amorphous SiO2 with 4.1 OH per nm², reaction Mo(CO)6 → Mo(CO)5* + CO at a full inhibitor layer of butanoic acid (bound by nPrCOOH + OH* → C4H7O2* + H2O; 3.4 per nm²), 1.45 nm² cell, gas at 10 Pa
functional: transition-state theory on rev-vdW-DF2//r2SCAN+rVV10
remark: not checked against measurements; one patch of a glass that a learned potential made; the slab has a lower form; with estimated vibrations
log10(r_net / s⁻¹) per site at 150 °C, competing reactions neglected: -15.3
log10(r_net / s⁻¹) per site at 250 °C, competing reactions neglected: -12.5
log10(r_net / s⁻¹) per site at 350 °C, competing reactions neglected: -10.5

Al–N bond cleavage in Al(OH)2(H2O)-NHAl(OH)2(H2O) (AlN cluster model) by two HF molecules in aqueous solution, 3 further explicit waters, etchant at 1 mol/L, its parts already together, a path on which the metal first binds the new group
functional: ωB97M-V/SMD//B3LYP-D4
remark: this method missed its lab check; the change with temperature is unreliable; rough, as its top isn't a saddle; the metal has fewer neighbors than in many solids, so may react far more easily than its film; the metal may hold too few waters; ωB97M-V's barriers on metals are below measured ones; forms with a further bridge, which can be much lower, were left out
ΔG‡ at 80 °C (maximum rise in G from the reactants or any prior minimum): 58.3 kJ mol⁻¹
log10(k_Eyring/s⁻¹) per bond at 80 °C with 1 mol/L pre-associated etchant: 4.2

CH2CNH on Hf/N-terminated HfN(100)
functional: r2SCAN+rVV10//rev-vdW-DF2
remark: the same calculation in rev-vdW-DF2 missed its lab check
adsorption energy ΔE_ads (exothermic negative): -3.03 eV
reaction energy to form it from the gases CH4, NH3 and H2: 1.75 eV

the gas-phase dissociative electron attachment e⁻ + PtOF → PtO + F⁻
functional: ωB97M-V//ωB97X-D3(BJ)
remark: not checked against measurements; a ground state's spin is unsure
thermochemical threshold at 0 K: 0.70 eV

surface-fluorinated α-Al2O3(0001), 10.2 F nm⁻², reaction Al(acac)3* → Al vacancy + Al(acac)3(g) at a top Al atom (originally bonded to 3 F and 3 O), in a rebuilt form of the surface, 1.37 nm² cell
functional: ωB97M-V//r2SCAN+rVV10
remark: not checked against measurements; a state may be metastable; crowded by its periodic images; the starting site has a lower form; the surface has many rebuilt forms, and lower ones may exist
etch product desorption energy: 5.79 eV

monoclinic gallium oxide, N at the O position (NO), charge -1, on the O site with 4 Ga at 1.87 to 2.07 Å
functional: r2SCAN
q_Bader(Ga) for one atom 1.8 Å from the defect center: 1.82 e
q_Bader(Ga) for one atom 1.9 Å from the defect center: 1.93 e
2-atom average of the Ga net atomic charge (Bader) at 2.0 Å from the defect center: 1.94 e
q_Bader(O) for one atom 2.6 Å from the defect center: -1.31 e
2-atom average of the O net atomic charge (Bader) at 2.7 Å from the defect center: -1.31 e
4-atom average of the O net atomic charge (Bader) at 2.9 Å from the defect center: -1.30 e

amorphous InGaZnO4 generated with a cooling rate of 270 K/ps, O atom (bonded to 2 In and 1 Ga; 3.88 Å from the defect) at interstitial H (charge -1; as a hydroxyl; nearest metals Ga at 2.4 Å, In at 2.5 Å, Zn at 2.6 Å, In at 2.7 Å and Zn at 2.7 Å)
functional: r2SCAN
remark: such values missed their lab check; a learned potential made the glass; it may ionize in a larger cell; metals trap two of the electrons, and in HSE06 such forms are almost never as stable as charge +1; includes a lasting rearrangement of the glass
C_Q (e²qQ/h) of ¹⁷O: 5.38 MHz
quadrupolar asymmetry: 0.67

monoclinic hafnium oxide (P21/c, monoclinic), Mn at the Hf position (MnHf), charge -2, spin 5/2, about C1 symmetry, nucleus: O with 3 Hf at 2.09 to 2.15 Å and 1 Mn at 2.44 Å, 2.44 Å from the atom with the most spin
functional: HSE06
atomic p spin population ρ_p (PAW sphere): 0.016 electrons

hydrogen-terminated silicon (100)-(2×1) with one hydrogen atom at each end of every dimer, band of the Si-H stretch of SiH bonded to three Si (one mode per cell) at the reacting site before the step Si-H* + AlMe3 → Si-AlMe2* + CH4, 1.2 nm² cell
functional: PBEsol
remark: not checked against measurements; rough, from few k-points
infrared intensity per cell, sum of the two in-plane polarizations: 19 km/mol

Ge–Si bond cleavage in Ge(SiH3)F2-SiH3 (a cluster model of SiGe) by HF in aqueous solution, 3 further explicit waters, etchant at 1 mol/L, direct path with no adduct
functional: PBE0-D3(BJ)/SMD//B3LYP-D4
remark: this method missed its lab check; ωB97M-V's barriers for Ge and SiGe are far above those from measured etch rates
ΔG‡ at 25 °C (maximum rise in G from the reactants or any prior minimum): 164.2 kJ mol⁻¹
log10(k_Eyring/s⁻¹) per bond at 25 °C with 1 mol/L etchant: -16.0

the first intermediate in the aqueous cleavage of the Ge-O bond of GeF3-OSiH3 (a cluster model of SiGe's oxide) by F⁻, 3 further explicit waters, etchant at 1 mol/L, associative path; at this point: adduct
functional: B3LYP-D4/C-PCM
Ge(central)–O(leaving) bond length: 1.796 angstrom

wurtzite GaN with Gd on 16.7% of the cation sites, (0001) film at 0% biaxial strain, one quasi-random Ga40Gd8N48 cell
functional: r2SCAN
remark: not checked against measurements
square of the thickness-mode electromechanical coupling factor k_t: 3.8 %

aqueous cleavage of the Hf-O bond of Hf(OH)3-OZr(OH)3 (a cluster model of doped or mixed HfO2) by HF2⁻, 3 further explicit waters, etchant at 1 mol/L, a path on which the metal first binds the new group
functional: LC-ωPBE-D3(BJ)/SMD//B3LYP-D4
remark: this method missed its lab check; includes the metal's uptake of water; the metal may hold too few waters; forms with a further bridge, which can be much lower, were left out
relative Gibbs energy of IM3 (bond unbroken, new non-aqua ligand on the metal center, separated reactants = 0, 25 °C): -130.5 kJ mol⁻¹
ΔG‡ of TS4 (Hf–O bond scission) measured from the separated reactants at 25 °C: -77.7 kJ mol⁻¹
relative free energy of the product complex (PC) at 25 °C, with the sum of the isolated reactants set to zero: -116.4 kJ mol⁻¹

the aqueous reaction S(O)2(OH)(OOH) + Si(OH)(SiH3)3 → H2SO4 + Si(OH)(SiH3)2(OSiH3), undissociated molecules at 1 mol/L in pure water, no explicit solvent
functional: DLPNO-CCSD(T)/CBS//B3LYP-D4 plus ωB97M-V/SMD solvation
remark: checked against only a few measurements
Gibbs free energy change for the reaction at 25 °C: -545.6 kJ mol⁻¹

freestanding (001)-oriented monoclinic ZrO2 (P21/c) thin film with a thickness of 6 cation layers, with 2 × (O added as a peroxide) on each face per 27 Å² cell
functional: LDA on r2SCAN+rVV10 geometries
remark: not checked against measurements
surface energy γ (mean of both faces, relative to the crystal and free O2 at 0 K): 1.7 J m-2
relative energy ΔE taking the bulk m-phase (P21/c) and isolated O2 at 0 K as zero: 464.8 meV per cation
adsorption energy per O atom as peroxide, relative to the bare film and O2 (negative if favorable): -0.147 eV
absolute electrostatic potential energy difference between the vacuum regions on either side of the slab: 0.00 eV

SiC (P63mc), 4H polytype, in compression along [2-1-10], other stresses relaxed
functional: r2SCAN
remark: not checked against measurements; approximate; only a few wavevectors were tested
σ_true at first loss of stability (elastic instability): 138.0 GPa
engineering compression strain at which the crystal first becomes unstable: 17.3 %

a-Si3N4 surface bearing 4.3 NH2 groups and 4.3 NH groups per nm², reaction NH2* + Si(OH)(OtBu)3 → C12H27O4Si* + NH3 (Si(OH)(OtBu)3 = tris(tert-butoxy)(hydroxy)silane), 1.16 nm² cell, gas at 10 Pa
functional: transition-state theory on optB88-vdW//r2SCAN+rVV10
remark: r2SCAN+rVV10 missed its lab check on sticking probabilities; a lower path may exist; crowded by its periodic images; its edge-sharing tetrahedra may be unusually reactive; one patch of a glass that a learned potential made; the slab has a lower form; with estimated vibrations
log10(r_net / s⁻¹) per site at 150 °C, competing reactions neglected: -2.8
log10(r_net / s⁻¹) per site at 250 °C, competing reactions neglected: -0.5
log10(r_net / s⁻¹) per site at 350 °C, competing reactions neglected: -0.9
log10(r_net / s⁻¹) per site at 450 °C, competing reactions neglected: -1.4

near-interface regular Hf–O bond, a-HfO2 on a-In2O3, 2.0 Å into the amorphous HfO2 from interface 1, total charge 0, reaction: among the atoms of Hf-O + HF, a step that breaks O-H and forms O-H
functional: RPBE
remark: one path at one site in one model; a more direct path may be much lower; not checked against measurements
barrier for the forward reaction: 0.73 eV
reverse energy barrier: 0.36 eV

aqueous conversion of [Hg(NH2OH)(H2O)5]²⁺ (distorted octahedral, singlet, ligand bound by 1 amine N, protonated at O on N) to [Hg(NH2OH)(H2O)4]²⁺ (trigonal bipyramidal, singlet, ligand bound by 1 amine N, protonated at O on N), balanced by liquid water; ligand, in any protonation state: hydroxylamine
functional: PBE0-D3(BJ)/SMD//B3LYP-D4 with no outer waters
remark: not checked against measurements
standard Gibbs free energy change at 25 °C: 6.4 kJ mol⁻¹

amorphous indium zinc oxide with an atomic In:Zn ratio of 2:1, O atom (bonded to 4 In at 2.12 to 2.22 Å), defect-free, quenched sample 1
functional: r2SCAN
remark: such values missed their lab check; a learned potential made the glass
C_Q (e²qQ/h) of ¹⁷O: -2.51 MHz
quadrupolar asymmetry: 0.56

rhodium (Fm-3m, cubic), under a constant hydrostatic tension of 2 GPa, in tension along [111], other stresses relaxed, stress and strain counted from the hydrostatic state
functional: r2SCAN
remark: run without spin, though a magnetic state lies lower at the highest stress
relative change in volume ΔV/V_0 under 1% tensile strain: 0.6 %
relative change in volume ΔV/V_0 under 2.5% tensile strain: 1.5 %
relative change in volume ΔV/V_0 under 5% tensile strain: 3.1 %
relative change in volume ΔV/V_0 under 7.5% tensile strain: 4.8 %

diamond-cubic germanium, Pt at a substitutional site (PtGe)
functional: r2SCAN with HSE06 band edges
remark: a further charge may be stable; this method missed its lab check
maximum stable charge state: 0.00 e
lowest stable net charge: -1 e

isolated neutral Ba–Bi atom pair, lowest electronic state found, head-on collision, by centre-of-mass energy
functional: scalar-relativistic MP2
remark: not checked against measurements
minimum interatomic separation R_min in a collision at 300 eV: 1.073 angstrom
minimum interatomic separation R_min in a collision at 1000 eV: 0.799 angstrom
minimum interatomic separation R_min in a collision at 3000 eV: 0.585 angstrom

splitting of a free SiCl2(SH) molecule into neutral SiCl(SH) and Cl fragments
functional: ωB97M-V//ωB97X-D3(BJ)
remark: not checked against measurements
bond dissociation energy (BDE) at 0 K: 2.71 eV